[r²SCAN] Mg3PdAu2 (space group P4/mmm): bulk modulus = 96 GPa
[r²SCAN] IrPd3Al4 (space group R3, no. 146): nearest neighbours (Ir–Al) = 2.49 Å, nearest neighbours (Pd–Al) = 2.55 Å
[r²SCAN] Au4InSn2Bi (space group I4/mmm, no. 139): nearest neighbours (Au–In) = 2.76 Å, nearest neighbours (Au–Sn) = 2.86 Å, nearest neighbours (Au–Bi) = 2.88 Å
[r²SCAN] Yb4Rh7As6 (space group Im-3m): field gradient Vzz (As) = 4.59 ×10²¹ V/m², field gradient's asymmetry (As) = 0.00, quadrupole coupling size (As) = 34.5 MHz, highest NQR line (As) = 17.2 MHz
[r²SCAN] Mg3Ga2Al3 (space group P6_3/mmc, no. 194): absorption of a small sphere in water (400 to 700 nm) = 6.1 μm²/μm³, absorption of a small sphere in water (700 to 1350 nm) = 1.8 μm²/μm³
[r²SCAN] Sc2Mg2Ag3 (space group R-3m, no. 166): formation energy = -0.16 eV/atom
[r²SCAN] YZn5 (space group P6/mmm, no. 191): states at the Fermi level = 0.38 per eV per atom
[r²SCAN+rVV10] Na4TlBr5 (space group Immm): electron density of states mass = 1.9 m_e, effective density of conduction states at 300 K = 6.4e+19 per cm³, distance to the next conduction band = 0.76 eV, hole mass = 0.66 m_e, hole density of states mass = 4.1 m_e, effective density of valence states at 300 K = 2.1e+20 per cm³
[r²SCAN+rVV10] Y8PTe3Se3 (space group R-3m, no. 166): nearest neighbours (Y–P) = 2.75 Å, nearest neighbours (Y–Se) = 2.81 Å, nearest neighbours (Y–Te) = 3.06 Å
[r²SCAN] MnScInS4 (space group Imma): log moment slope with log volume = 0.16, hydrostatic bulk modulus = 76.5 GPa
[r²SCAN] ZrCoP (space group P6_3/mmc, no. 194): mean Bader charge (Zr) = 1.74 e, mean Bader charge (Co) = -0.59 e, mean Bader charge (P) = -1.15 e
[r²SCAN] LaMg2InSn (space group I4mm, no. 107): nearest neighbours (In–Sn) = 2.79 Å, nearest neighbours (Mg–In) = 2.86 Å, nearest neighbours (La–Sn) = 3.51 Å
[r²SCAN] TiNbVAl (space group F-43m, no. 216): states at the Fermi level per eV per atom of its element (Ti 3d) = 0.62, states at the Fermi level per eV per atom of its element (Nb 4d) = 0.22, states at the Fermi level per eV per atom of its element (V 3d) = 0.21, states at the Fermi level per eV per atom of its element (Al 3p) = 0.13
[r²SCAN] EuCdPb (space group P6_3mc, no. 186): interband ε2 (0.5 eV) = 19, interband ε2 (0.75 eV) = 17, interband ε2 (1 eV) = 17, interband ε2 (1.25 eV) = 20, interband ε2 (1.5 eV) = 19, interband ε2 (2 eV) = 39
[r²SCAN+rVV10] BaSrMnTe3 (space group Cmcm, no. 63) (remark: elastically unstable): elastic constant (C11) = 62.9 GPa, elastic constant (C12) = 24.7 GPa, elastic constant (C13) = 12.2 GPa, elastic constant (C22) = 42.7 GPa, elastic constant (C23) = 15.0 GPa, elastic constant (C33) = 43.0 GPa
[r²SCAN] Pt3CuGa (space group C2/c): resistivity times mean free path along worst axis = 16.1 ×10⁻¹⁶ Ω m²
[r²SCAN] La6C2O3N (space group C2/m, no. 12): formation energy = -1.90 eV/atom
[r²SCAN+rVV10] C6H8ClCuN2 (space group C2/c, no. 15): mean Bader basin volume (N) = 12.5 Å³, mean Bader basin volume (H) = 6.1 Å³, mean Bader basin volume (Cu) = 13.5 Å³, mean Bader basin volume (C) = 9.7 Å³, mean Bader basin volume (Cl) = 30.6 Å³
[r²SCAN+rVV10] Ba3P2 (space group P-3m1): hole mass (in the ab plane) = 1.6 m_e, hole mass (along c) = 0.28 m_e
[r²SCAN] Zr4PtZn (space group I422, no. 97): states at Fermi level with spin-orbit coupling = 0.97 per eV per atom, cohesive energy with spin-orbit coupling = 5.33 eV/atom
[r²SCAN+rVV10] Y2SnTe4 (space group C2/m): formation energy = -1.23 eV/atom
[r²SCAN] RaAl2Sb2O7 (space group R32): mean Bader basin volume (Ra) = 30.4 Å³, mean Bader basin volume (Al) = 3.5 Å³, mean Bader basin volume (Sb) = 24.2 Å³, mean Bader basin volume (O) = 18.2 Å³
[r²SCAN] C15 NbCo2 (space group Fd-3m): wavelength (dip in reflectance) = 520 nm, reflectance (dip in reflectance) = 54 %
[r²SCAN] Ni2PtCu2Zn2 (space group C2/m, no. 12): quadrupole coupling size (Cu) = 13.0 MHz, highest NQR line (Cu) = 6.64 MHz, field gradient Vzz (Zn) = 2.70 ×10²¹ V/m², field gradient's asymmetry (Zn) = 0.46, quadrupole coupling size (Zn) = 7.95 MHz, highest NQR line (Zn) = 2.30 MHz